orthorhombic HfO2 (No. 29), (Ti_Hf–O_i) defect complex by HSE06 (remark: Ti_Hf–O_i(-6) may not be converged) => binding energy (positive if they attract) (Ti_Hf(-2) + O_i(-2) + 2 e⁻ → Ti_Hf–O_i(-6)) 0.02 eV